gas-phase ion-pair dissociation e⁻ + CHFBrI → CHFI⁺ + Br⁻ + e⁻ by B2GP-PLYP-D3(BJ)//ωB97X-D3(BJ) (remark: not checked against measurements) => thermodynamic threshold (T = 0 K) 7.52 eV
otherwise H-saturated Ge(001)(2×1), reaction Ga(CH3)2* + H* → GaCH3* + CH4(g) (elimination from an adsorbed fragment; the group's CH3 leaves with the other site's H) at neighbouring atoms of two dimers in one row (Ge-Ga(CH3)2 and Ge-H), A = 2.56 nm² per surface cell by r²SCAN+rVV10 (remark: not checked against measurements) => energy barrier 1.58 eV, reverse activation energy from the adsorbed products 1.46 eV
elementary step CHNH$_2$* + * → CNH$_2$* + H* on tetragonal WSi$_2$(112) with Si termination by harmonic transition-state theory on RPBE//rev-vdW-DF2 (remark: the surface itself rearranges) => log₁₀ of the forward rate constant k$_f$ (s⁻¹) at 200 °C 4.1, log₁₀ of the forward rate constant k$_f$ (s⁻¹) at 300 °C 5.7, log₁₀ of the forward rate constant k$_f$ (s⁻¹) at 400 °C 6.9
a-SiO$_2$ slab with 4.1 surface OH per nm², HfCl4 adsorbed on a full inhibitor layer of trimethoxy(phenyl)silane (bound by SiPh(OMe)3 + H* → SiC8H11O2* + CH4O; 2.1 per nm²), less one molecule per cell,, A = 1.45 nm² per cell by optB88-vdW//r²SCAN+rVV10 (remark: not checked against measurements; one patch of a glass that a learned potential made; the reference layer relaxed to a lower form; the slab has a lower form) => ΔE$_{ads}$ for the molecularly adsorbed state (negative = stable) -1.46 eV
(101)-oriented anatase-phase TiO$_2$ with HBr adsorbed on its previously bare surface at an areal density of 2.6 nm⁻², surface area of 1.16 nm² per cell by r²SCAN+rVV10 (remark: from a provisional projection) => ⟨ICOHP⟩ of H–O bonds, added H bound to 1 O -9.16 eV, mean H-O bond order (ICOBI) for added H bonded to 1 O 0.75
CCHCO adsorbed on the Rh (211) facet by rev-vdW-DF2 => net charge of the adsorbed species by Bader analysis -0.53 e, work-function difference between the surface with and without the adsorbate, one adsorbate per 1.07 nm² 0.34 eV, wavenumber of the stiffest harmonic adsorbate mode 3002 cm⁻¹
Al(N(CH3)2)(Me-amd) adsorbed on Al/Rh-terminated RhAl(110), Me-amd: N,N'-dimethylacetamidinate by r²SCAN+rVV10//rev-vdW-DF2 (remark: the same calculation in rev-vdW-DF2 missed its lab check) => reaction energy to form it from solid aluminum and gaseous CH$_4$, NH$_3$ and H$_2$ 3.16 eV
3C-SiC (F-43m) with Sb on 1.56% of the C sites (7.6×10²⁰ cm⁻³), periodic array of neutral dopants, at the undoped r2SCAN lattice, no spin-orbit coupling by LAK on r²SCAN geometries (remark: not checked against measurements) => n/N$_D$ 1
clean GaN(11$\bar{2}$0) surface, reaction SiH4(g) → SiH3* + H* (dissociative adsorption; SiH3 goes to the N atom and H to the Ga atom) at two bonded surface atoms (bare Ga and bare N), A = 1.14 nm² per surface cell by RPBE//r²SCAN+rVV10 (remark: r2SCAN+rVV10 missed its lab check on barriers) => activation barrier relative to the adsorbed state 0.39 eV, E$_{TS}$ relative to separated reactants 0.51 eV, reverse barrier 1.43 eV, overall energy barrier (largest rise from any state to a later one) 0.51 eV
gas-phase ion-pair dissociation e⁻ + TeOBr → TeO⁺ + Br⁻ + e⁻ by ωB97M-V//ωB97X-D3(BJ) (remark: not checked against measurements) => thermodynamic threshold (T = 0 K) 8.07 eV
CH$_3$C(CH$_2$)NCHC adsorbed on the (111) facet of CoSi$_2$ with Si as the terminating layer by optB88-vdW//rev-vdW-DF2 (remark: the same calculation in rev-vdW-DF2 missed its lab check) => formation energy referenced to gas-phase CH$_4$, NH$_3$ and H$_2$ 5.85 eV
CH$_3$CHC surface species on an MoSi$_2$(112) slab (tetragonal, Si-terminated) by RPBE//rev-vdW-DF2 (remark: the same calculation in rev-vdW-DF2 missed its lab check; the surface itself rearranges) => formation energy ΔE$_f$ with respect to gaseous CH$_4$ and H$_2$ 3.55 eV
bare β-Si3N4(0001), band of the umbrella of CH3 bonded to N (4 modes per cell) at the reacting site after the step Hf(NEtMe)4 → Hf(NEtMe)3* + NEtMe*, 1.5 nm² cell by r²SCAN+rVV10 (remark: not checked against measurements; the product may have lower forms) => infrared intensity per cell for polarization perpendicular to the surface 4.6 km/mol
thermal Ir ALD on Ir(211) using (MeCp)Ir(COD) followed by H$_2$O, doses: 10 Pa for 2 s then 100 Pa for 10 s, with 5 s purges, cod: 1,5-cyclooctadiene by a mean-field microkinetic model on r²SCAN+rVV10//rev-vdW-DF2 (worse than guessing on published processes) (remark: this model missed its lab check; every site acts as a step edge in the model; the precursor already loosens a ligand as it lands; the model has no sink for the precursor's carbon, so any that stays limits growth; self-limited growth; the cycles swing, perhaps falsely, and their mean is taken) => net areal density of Ir atoms added per cycle at 400 °C 0.54 atoms/nm²
interstitial O$_2$ in low-density a-InGaZnO$_4$ (5.24 g/cm³), cavity-adjacent position occupied in the 0 charge state by spin-triplet O$_2$, both O atoms uncoordinated by metal, ε$_F$ at the CBM, chemical potential taken from O$_2$ gas by DD-PBE0 (remark: a learned potential made the glass; not checked against measurements, and a related check on crystals missed; without dispersion; one site in one model) => E^f (q = 0) 0.03 eV, E^f (q = -1) -0.74 eV, E^f (q = -2) -1.56 eV
gaseous HfF4(CO)⁻, doublet, anion of: carbonyltetrafluorohafnium by ωB97X-D3(BJ) => maximum F–Hf–F valence angle 165 °
isolated neutral Ag–Bi atom pair, lowest-lying state found, central collision (b = 0), energy in the centre-of-mass frame by scalar-relativistic r²SCAN (remark: not checked against measurements; lacks spin-orbit coupling, which matters here) => minimum internuclear distance at a collision energy of 1 eV 2.089 Å, minimum internuclear distance at a collision energy of 3 eV 1.978 Å, minimum internuclear distance at a collision energy of 10 eV 1.780 Å, minimum internuclear distance at a collision energy of 30 eV 1.553 Å, minimum internuclear distance at a collision energy of 100 eV 1.281 Å
the gas-phase reaction Te(tBu)2 + HF → Te(tBu)F + isobutane by transition-state theory on ωB97M(2)//PBE0-D3(BJ) (remark: not checked against measurements; the barrier from the reactants' complex may be much higher) => base-10 logarithm of the per-molecule reaction rate in s⁻¹ at 200 °C and p(co-reactant) = 100 Pa -19.7, base-10 logarithm of the per-molecule reaction rate in s⁻¹ at 300 °C and p(co-reactant) = 100 Pa -15.7, base-10 logarithm of the per-molecule reaction rate in s⁻¹ at 400 °C and p(co-reactant) = 100 Pa -12.9
Ruddlesden-Popper Sr$_3$Ti$_2$O$_7$ with Sr-site Pb substitution (x = 2/2 per formula unit), lowest arrangement found, stress-free, space group P-1, the ideal Ruddlesden-Popper cell's axes a ≤ b, single domain at 0 K and fixed strain by r²SCAN+rVV10 with PBEsol's Born charges and ε∞ (remark: this method missed its lab check) => effective dielectric constant along the a axis over a ±1 MV/cm field range 120, induced polarization P$_{ind}$ (1 MV/cm, E ∥ a) 10.58 μC cm⁻², volumetric energy density on charging to 1 MV cm⁻¹ along a 4.84 J/cm³
MoO$_2$(NH)Br$_2$* + H* → MoO$_2$(NH)Br* + HBr* on the Mo/N-terminated β-Mo$_2$N(001) surface by harmonic transition-state theory on r²SCAN+rVV10//rev-vdW-DF2 (remark: the same calculation in rev-vdW-DF2 missed its lab check on barriers; the program warned about an electronic state; close to its periodic image, so may depend on the cell's size; only an estimate, as no saddle converged) => log10 of the backward rate constant in site⁻¹ s⁻¹ at 300 °C and unit coverages 6.7
amorphous oxide of In and Ga in the atomic ratio 3:1, In atom (bonded to 6 O; 3.47 Å from the defect) at interstitial H (charge -1; as H on metal; nearest metals Ga at 1.7 Å, In at 1.7 Å, Ga at 2.6 Å, In at 2.9 Å and In at 3.4 Å) by LAK on r²SCAN geometries (remark: such values missed their lab check, which had only other elements; a learned potential made the glass; usually not the lowest form at this charge; includes a lasting rearrangement of the glass; the sign means little, as η is near 1) => nuclear quadrupole interaction constant C_Q(¹¹⁵In) 225 MHz
GaAs, N at an interstitial site, defect charge of -1 by DFT-r2SCAN => minimum nitrogen–arsenic separation r$_{min}$ 1.84 Å, minimum nitrogen–gallium separation r$_{min}$ 1.87 Å, separation of nitrogen from its 2nd nearest neighbouring gallium atom 1.91 Å
amorphous phase of In-Ga-Zn-O with 1:3:6 cation stoichiometry, Zn atom (bonded to 3 O; to 4 O without the defect; 1.43 Å from the defect) at an O vacancy (charge 0; the missing O was bonded to 1 Ga and 3 Zn; nearest metals Zn at 1.4 Å, Zn at 1.6 Å, Zn at 2.0 Å, Ga at 2.5 Å and Zn at 2.9 Å) by LAK on r²SCAN geometries (remark: such values missed their lab check; a learned potential made the glass) => nuclear quadrupole coupling constant C_Q of ⁶⁷Zn 17.2 MHz
HfZrO4 (space group P21), Ta on Zr's site, an ordered alloy by DD-RSH-CAM => nearest-neighbor Ta-O distance (charge state +1) 1.91 Å, Ta displacement from the ideal lattice site, charge state +1 0.02 Å, nearest-neighbor Ta-O distance (charge state 0) 2.04 Å, Ta displacement from the ideal lattice site, charge state 0 0.03 Å, nearest-neighbor Ta-O distance (charge state -1) 2.11 Å, Ta displacement from the ideal lattice site, charge state -1 0.05 Å
diffusion of the Ni self-interstitial along the Σ5 (310)[001] symmetric tilt grain boundary in fluorite NiSi2 by DFT-PBEsol (remark: not checked against measurements; the defect's lowest form includes an antisite, and might come apart) => migration barrier E$_m$, [1$\bar{3}$0] direction 1.49 eV
clean (110) surface of NiAl, C atom (bonded to H, 2 C and Hf; one of 5 alike) of intact adsorbed HfCp(NMe2)3, surface concentration Γ = 1.08 nm⁻² by PBEsol ΔSCF on r²SCAN+rVV10 geometries (remark: not checked against measurements; the hole is probably overscreened in this small cell; a charge-transfer final state, so the main line may lie higher) => core-level C 1s binding-energy shift (relative to C bonded to H, 2 C and Hf in gaseous HfCp(NMe2)3, after adding the adsorbate-free surface's work function) 0.25 eV
the reaction RuF4* → RuF3* + F* on Ru(0001) by harmonic transition-state theory on r²SCAN+rVV10//rev-vdW-DF2 (remark: the same calculation in rev-vdW-DF2 missed its lab check on barriers) => log₁₀ of the forward rate constant k$_f$ (s⁻¹) at 200 °C 9.4, log₁₀ of the forward rate constant k$_f$ (s⁻¹) at 300 °C 9.9, log₁₀ of the forward rate constant k$_f$ (s⁻¹) at 400 °C 10.3, log10 of the backward rate constant in site⁻¹ s⁻¹ at 300 °C and unit coverages 6.4
a 3-atom Ir cluster on bare MgO(100), lowest form found, unreacted with the surface by r²SCAN+rVV10 (remark: this method missed its lab check) => energy gain per atom on clustering of isolated adatoms (positive if clustering is favourable) 1.97 eV, E_(N−1) + E$_1$ − E$_N$ (adsorbed clusters and isolated adatom) 3.41 eV, energy per atom above the bulk-metal reference 3.53 eV, per-atom atomisation energy of the adsorbed cluster into gas-phase atoms, leaving the clean slab 4.05 eV
MoP (space group P-6m2), H migration by the interstitial mechanism, no tunneling, in the fastest direction, along [001], under 1 bar of H2, as if the solution stayed dilute and no compound formed by RPBE + harmonic transition-state theory on rescaled r²SCAN geometries and vibrations (remark: not checked against measurements) => log10 P (permeability in atoms/m/s, T = 100 °C) -7.0, log10 P (permeability in atoms/m/s, T = 400 °C) 4.7, log10 P (permeability in atoms/m/s, T = 800 °C) 10.2
Mo(110), with half a layer of O in threefold hollows (2×1), F atom (in F5W; bonded to W; one of 3 alike) of the adsorbed product of the step WF6 → WF5* + F*, coverage 0.89 per nm² by r²SCAN+rVV10 (remark: the product may have lower forms) => fluorine–tungsten bond length 1.85 Å, height above the topmost non-hydrogen atom of the adsorbate-free surface 2.7 Å
Sr$_3$Ir$_4$Sn$_4$ (space group I$\bar{4}$3m), relaxed using the r2SCAN functional by HSE06 + Boltzmann transport with a constant mean free path (remark: the same calculation in r2SCAN missed its lab check; the mean Hall coefficient's sign depends on the scattering that is assumed) => Hall carrier concentration n$_H$ at 295 K (from the magnitude of the mean R$_H$) 5.42 ×10²² cm⁻³, μ$_{Hall}$/ℓ (T = 295 K, MFP ℓ in nm) 0.390 cm²/Vs
bare C54 TiSi$_2$(001) surface, tetraisopropoxohafnium adsorbed, A = 1.57 nm² per cell by transition-state theory on rev-vdW-DF2//r²SCAN+rVV10 (remark: not checked against measurements; includes a rearrangement of the surface; the slab has a lower form) => Arrhenius parameter E$_a$ of molecular desorption at 250 °C 3.78 eV, log10[k$_{des}$,mol (s⁻¹)] at 150 °C -21.8, log10[k$_{des}$,mol (s⁻¹)] at 250 °C -13.2, log10[k$_{des}$,mol (s⁻¹)] at 350 °C -7.3, log10[k$_{des}$,mol (s⁻¹)] at 450 °C -3.2